Simulation summary

Formula; Space group; Functional; Formation enthalpy [eV/atom]
La2CuAu; Pmn21; r²SCAN; -0.52